Calculated properties

gaseous InMe2(Me-amd), name: (N,N'-dimethylacetamidinato)dimethylindium
functional: G0W0@ωB97X-D3(BJ)//ωB97X-D3(BJ)
remark: not checked against measurements
ionization energy of occupied level 20, counted from the highest, degenerate levels grouped: 23.2 eV
ionization energy of occupied level 21, counted from the highest, degenerate levels grouped: 23.4 eV
ionization energy of occupied level 22, counted from the highest, degenerate levels grouped: 23.7 eV
ionization energy of occupied level 23, counted from the highest, degenerate levels grouped: 26.4 eV
ionization energy of occupied level 24, counted from the highest, degenerate levels grouped: 28.9 eV

gaseous GaMe3(py), name: trimethyl(pyridine)gallium
functional: G0W0@ωB97X-D3(BJ)//ωB97X-D3(BJ)
remark: not checked against measurements
ionization energy of occupied level 20, counted from the highest, degenerate levels grouped: 25.0 eV
ionization energy of occupied level 21, counted from the highest, degenerate levels grouped: 26.0 eV
ionization energy of occupied level 22, counted from the highest, degenerate levels grouped: 30.0 eV